Simulation summary

We ran DFT (PBEsol) on Mg5Ta4O15 (space group P1) and found that its shear elastic modulus is 89 GPa and its modulus of elasticity is 227 GPa.
We ran r²SCAN+rVV10 on SnNbO4 (space group Cmmm) and found that its shear elastic modulus is 95 GPa and its modulus of elasticity is 250 GPa.
We ran r²SCAN+U on hashemite (BaCrO₄) and found that its shear elastic modulus is 13 GPa and its modulus of elasticity is 36 GPa.
We ran r2SCAN meta-GGA on Ir2Ga2Si (space group Pbcn) and found that its shear elastic modulus is 89 GPa and its modulus of elasticity is 233 GPa.
We ran r2SCAN meta-GGA on RbLaO₂ (space group R3̄m, rhombohedral) and found that its shear elastic modulus is 37 GPa and its modulus of elasticity is 94 GPa.
When Rb₆BaBi₄Zr₄O₁₈ (space group P2/m, monoclinic) is calculated with r2SCAN meta-GGA, the shear elastic modulus is 28 GPa and the modulus of elasticity is 70 GPa.
We ran r2SCAN meta-GGA on SrO (space group P6₃/mmc, hexagonal) and found that its shear elastic modulus is 51 GPa and its modulus of elasticity is 129 GPa. As measured, SrO (Fm-3m) has a shear modulus of 58.7 GPa (300 K, Hill average of single-crystal elastic constants) and a Young's modulus of 146.9 GPa (240 K, Hill average of single-crystal elastic constants).
We ran r2SCAN meta-GGA on Mg₁₅PdHf₁₆N₃₂ (space group I4̄m2, tetragonal) and found that its shear elastic modulus is 151 GPa and its modulus of elasticity is 362 GPa.
When La6Nd4Ir23 (space group C2/m) is calculated with r2SCAN meta-GGA, the shear elastic modulus is 65 GPa and the modulus of elasticity is 176 GPa.
We ran r2SCAN meta-GGA on Ni₈Ir₂Zn₈PbTe₂ (space group I4/mmm, tetragonal) and found that its shear elastic modulus is 29 GPa and its modulus of elasticity is 80 GPa.
We ran r²SCAN+rVV10 on NbTe₄ (space group P4/mcc, tetragonal) and found that its shear elastic modulus is 25 GPa and its modulus of elasticity is 63 GPa.
We ran r2SCAN meta-GGA on TiNi₂Pt (space group P4/mmm, tetragonal) and found that its shear elastic modulus is 116 GPa and its modulus of elasticity is 297 GPa.